| crystal | space group | functional | result |
|---|---|---|---|
| Na6O(SeO4)2 | Fm-3m | DFT-r2SCAN | density of states effective mass for electrons 0.51 m₀; conduction band effective density of states N_c at 300 K 9.1e+18 cm⁻³; energy separation to the next conduction band 2.24 eV; energy separation between the two highest valence bands 0.00 eV |
| BaTc2F11 | I4/mcm | DFT-r2SCAN | density of states effective mass for electrons 19 m₀; conduction band effective density of states N_c at 300 K 2.1e+21 cm⁻³; energy offset of the next same-spin conduction band 0.02 eV; effective hole mass for density of states calculations 17 m₀; valence band effective density of states N_v at 300 K 1.8e+21 cm⁻³; energy separation to the next valence band of the same spin 0.00 eV |
| Cs2Cr(SO4)2·6H2O | P21/c | r2SCAN+U | density of states effective mass for electrons 18 m₀; conduction band effective density of states N_c at 300 K 2e+21 cm⁻³; energy offset of the next same-spin conduction band 0.00 eV; exchange splitting between the conduction band minima of the two spin channels 0.37 eV; effective hole mass for density of states calculations 16 m₀; valence band effective density of states N_v at 300 K 1.6e+21 cm⁻³ |
| BaSr2RhO6 | P21/c | DFT-r2SCAN | density of states effective mass for electrons 6.7 m₀; conduction band effective density of states N_c at 300 K 4.3e+20 cm⁻³; energy offset of the next same-spin conduction band 0.00 eV; valence-band hole effective mass 15 m₀; effective hole mass for density of states calculations 14 m₀; valence band effective density of states N_v at 300 K 1.4e+21 cm⁻³ |
| FeAs4 | C2/c | DFT-r2SCAN | density of states effective mass for electrons 0.68 m₀; conduction band effective density of states N_c at 300 K 1.4e+19 cm⁻³; energy separation to the next conduction band 0.03 eV; valence-band hole effective mass 1.0 m₀; effective hole mass for density of states calculations 2.2 m₀; valence band effective density of states N_v at 300 K 7.9e+19 cm⁻³ |
| Cs5FeO4 | P21/c | r2SCAN+U+rVV10 | density of states effective mass for electrons 0.34 m₀; conduction band effective density of states N_c at 300 K 4.9e+18 cm⁻³; energy offset of the next same-spin conduction band 0.43 eV; exchange splitting between the conduction band minima of the two spin channels 0.04 eV; valence-band hole effective mass 39 m₀; effective hole mass for density of states calculations 9.7 m₀ |
| Sr4GdBiO8 | P2/m | DFT-r2SCAN | density of states effective mass for electrons 0.59 m₀; conduction band effective density of states N_c at 300 K 1.1e+19 cm⁻³; energy offset of the next same-spin conduction band 1.31 eV; valence-band hole effective mass 3.5 m₀; effective hole mass for density of states calculations 8.9 m₀; valence band effective density of states N_v at 300 K 6.7e+20 cm⁻³ |
| SrCdIn2Cl6 | P4mm | r2SCAN+rVV10 | density of states effective mass for electrons 0.58 m₀; conduction band effective density of states N_c at 300 K 1.1e+19 cm⁻³; energy separation to the next conduction band 1.49 eV; valence-band hole effective mass 1.9 m₀; effective hole mass for density of states calculations 3.5 m₀; valence band effective density of states N_v at 300 K 1.7e+20 cm⁻³ |
| C8H6ClI | P1 | r2SCAN+rVV10 | density of states effective mass for electrons 4.2 m₀; conduction band effective density of states N_c at 300 K 2.2e+20 cm⁻³; energy separation to the next conduction band 0.01 eV; valence-band hole effective mass 3.5 m₀; effective hole mass for density of states calculations 4.2 m₀; valence band effective density of states N_v at 300 K 2.2e+20 cm⁻³ |
| CsRbVSe3 | C2/m | r2SCAN+rVV10 | density of states effective mass for electrons 3.3 m₀; conduction band effective density of states N_c at 300 K 1.5e+20 cm⁻³; energy offset of the next same-spin conduction band 0.03 eV; valence-band hole effective mass 6.6 m₀; effective hole mass for density of states calculations 8.3 m₀; valence band effective density of states N_v at 300 K 6e+20 cm⁻³ |
| KCuScCl6 | C2 | r2SCAN+rVV10 | density of states effective mass for electrons 4.5 m₀; conduction band effective density of states N_c at 300 K 2.4e+20 cm⁻³; energy offset of the next same-spin conduction band 2.58 eV; exchange splitting between the conduction band minima of the two spin channels 2.67 eV; valence-band hole effective mass 12 m₀; effective hole mass for density of states calculations 9.5 m₀ |
| Sr3Sn2 | P43212 | DFT-r2SCAN | density of states effective mass for electrons 1.2 m₀; conduction band effective density of states N_c at 300 K 3.3e+19 cm⁻³; energy separation to the next conduction band 0.19 eV; valence-band hole effective mass 1.2 m₀; effective hole mass for density of states calculations 3.3 m₀; valence band effective density of states N_v at 300 K 1.5e+20 cm⁻³ |
| SrNi2V2O8 | R-3 | r2SCAN+U | density of states effective mass for electrons 14 m₀; conduction band effective density of states N_c at 300 K 1.3e+21 cm⁻³; energy offset of the next same-spin conduction band 0.24 eV; valence-band hole effective mass 3.5 m₀; effective hole mass for density of states calculations 9.1 m₀; valence band effective density of states N_v at 300 K 6.9e+20 cm⁻³ |
| Cu2Mo(NH3)4(CN)8 | Fdd2 | r2SCAN+rVV10 | density of states effective mass for electrons 11 m₀; conduction band effective density of states N_c at 300 K 9.5e+20 cm⁻³; energy offset of the next same-spin conduction band 0.00 eV; exchange splitting between the conduction band minima of the two spin channels 1.47 eV; valence-band hole effective mass 9.8 m₀; effective hole mass for density of states calculations 5.6 m₀ |
| LaScO2S | P4mm | DFT-r2SCAN | density of states effective mass for electrons 1.5 m₀; conduction band effective density of states N_c at 300 K 4.8e+19 cm⁻³; energy separation to the next conduction band 0.89 eV; valence-band hole effective mass 1.2 m₀; effective hole mass for density of states calculations 2.2 m₀; valence band effective density of states N_v at 300 K 8.3e+19 cm⁻³ |
| Na4Y3BiO8 | R-3m | DFT-r2SCAN | density of states effective mass for electrons 3.4 m₀; conduction band effective density of states N_c at 300 K 1.6e+20 cm⁻³; energy separation to the next conduction band 0.40 eV; valence-band hole effective mass 1.8 m₀; effective hole mass for density of states calculations 7.9 m₀; valence band effective density of states N_v at 300 K 5.5e+20 cm⁻³ |
| CsNiVBr6 | C2 | r2SCAN+U+rVV10 | density of states effective mass for electrons 3.8 m₀; conduction band effective density of states N_c at 300 K 1.9e+20 cm⁻³; energy offset of the next same-spin conduction band 1.17 eV; exchange splitting between the conduction band minima of the two spin channels 1.26 eV; valence-band hole effective mass 17 m₀; effective hole mass for density of states calculations 9.4 m₀ |
| LaCuSe2 | P21/c | DFT-r2SCAN | density of states effective mass for electrons 0.53 m₀; conduction band effective density of states N_c at 300 K 9.8e+18 cm⁻³; energy separation to the next conduction band 0.71 eV; valence-band hole effective mass 0.49 m₀; effective hole mass for density of states calculations 0.67 m₀; valence band effective density of states N_v at 300 K 1.4e+19 cm⁻³ |
| Na3LaU2N6 | C2/m | DFT-r2SCAN | density of states effective mass for electrons 5.8 m₀; conduction band effective density of states N_c at 300 K 3.5e+20 cm⁻³; energy separation to the next conduction band 0.13 eV; valence-band hole effective mass 1.5 m₀; effective hole mass for density of states calculations 2.2 m₀; valence band effective density of states N_v at 300 K 7.9e+19 cm⁻³ |
| KNiIrCl6 | P312 | r2SCAN+U+rVV10 | density of states effective mass for electrons 11 m₀; conduction band effective density of states N_c at 300 K 8.7e+20 cm⁻³; energy offset of the next same-spin conduction band 0.00 eV; exchange splitting between the conduction band minima of the two spin channels 0.22 eV; valence-band hole effective mass 6.3 m₀; effective hole mass for density of states calculations 8.1 m₀ |
| Ba3GdTiS6 | R-3c | r2SCAN+rVV10 | density of states effective mass for electrons 5.1 m₀; conduction band effective density of states N_c at 300 K 2.9e+20 cm⁻³; energy offset of the next same-spin conduction band 0.00 eV; valence-band hole effective mass 3.4 m₀; effective hole mass for density of states calculations 8.8 m₀; valence band effective density of states N_v at 300 K 6.6e+20 cm⁻³ |
| Cs2KBr3 | P-3m1 | r2SCAN+rVV10 | density of states effective mass for electrons 0.38 m₀; conduction band effective density of states N_c at 300 K 5.9e+18 cm⁻³; energy separation to the next conduction band 1.22 eV; valence-band hole effective mass 5.2 m₀; effective hole mass for density of states calculations 7.2 m₀; valence band effective density of states N_v at 300 K 4.8e+20 cm⁻³ |
| SrRe2O8 | P-3m1 | r2SCAN+rVV10 | density of states effective mass for electrons 3.0 m₀; conduction band effective density of states N_c at 300 K 1.3e+20 cm⁻³; energy separation to the next conduction band 0.00 eV; valence-band hole effective mass 6.7 m₀; effective hole mass for density of states calculations 18 m₀; valence band effective density of states N_v at 300 K 1.9e+21 cm⁻³ |
| Cu2HgSiSe3S | Cm | DFT-r2SCAN | density of states effective mass for electrons 0.10 m₀; conduction band effective density of states N_c at 300 K 8.5e+17 cm⁻³; energy separation to the next conduction band 1.65 eV; valence-band hole effective mass 0.74 m₀; effective hole mass for density of states calculations 1.6 m₀; valence band effective density of states N_v at 300 K 5e+19 cm⁻³ |